Task: estimate the DFT-HSE06 result for the (010) face of Ni$_5$Ir (space group Amm2, orthorhombic) (3.8 Å thick layer).
Answer: magnetic moment per atom 1.05 Bohr magnetons per atom

Q: What does r²SCANh give for CsRbLiDyBr6 (space group Pmmm)?
A: The magnetic moment per atom is 0.50 Bohr magnetons per atom.

Task: estimate the DFT-PBEsol result for the (010) face of SnNi$_2$Ce$_2$ (space group Immm, orthorhombic) (5.8 Å thick layer).
Answer: magnetic moment per atom 0.10 Bohr magnetons per atom

Task: estimate the r²SCAN+rVV10 result for the (11-20) face of RhCr$_2$N (space group R3m, rhombohedral) (6.7 Å thick layer).
Answer: magnetic moment per atom 1.41 Bohr magnetons per atom

Q: What does DFT (LDA) give for the (110) face of RhIrMnHf (space group F-43m, cubic) (6.6 Å thick layer)?
A: The magnetic moment per atom is 1.05 Bohr magnetons per atom.

Task: estimate the DFT-r2SCAN result for the (100) face of MoZrO$_4$ (space group Cmmm, orthorhombic) (13.4 Å thick layer).
Answer: magnetic moment per atom 0.33 Bohr magnetons per atom

Q: What does HSEsol give for RhMnTe (space group F-43m, cubic)?
A: The magnetic moment per atom is 1.41 Bohr magnetons per atom.

Task: estimate the DFT-HSE06 result for a (100) slab of RhMnSrGe$_2$ (around 8 Å in thickness).
Answer: magnetic moment per atom 0.71 Bohr magnetons per atom

Task: estimate the DFT-PBEsol result for Ni$_2$NpGe$_2$ (space group I4/mmm, tetragonal) (remark: not the ground state).
Answer: magnetic moment per atom 0.74 Bohr magnetons per atom

Q: What does DFT-PBEsol give for the (100) surface of Co3Si (space group I4/mmm) (5.3 Å film)?
A: The magnetic moment per atom is 0.80 Bohr magnetons per atom.

Task: estimate the DFT-PBEsol result for the (100) face of AlCr$_2$B$_2$ MAB phase (5.8 Å thick layer).
Answer: magnetic moment per atom 0.42 Bohr magnetons per atom

Task: estimate the DFT-PBEsol result for the (010) face of VZrHfN$_3$ (space group Imm2, orthorhombic) (4.4 Å thick layer).
Answer: magnetic moment per atom 0.18 Bohr magnetons per atom

Task: estimate the r²SCAN+rVV10 result for Cu4CoSnSiS7 (space group P1) (remark: not the ground state).
Answer: magnetic moment per atom 0.21 Bohr magnetons per atom

Task: estimate the rVV10+SOC result for CrSeBr (space group P3m1).
Answer: magnetic moment per atom 1.00 Bohr magnetons per atom

Q: What does DFT-HSE06 give for Co3NiCu6 (space group C2)?
A: The magnetic moment per atom is 0.70 Bohr magnetons per atom.

Task: estimate the HSE06+D3(BJ) result for Zr2VTe6 (space group C2/m).
Answer: magnetic moment per atom 0.20 Bohr magnetons per atom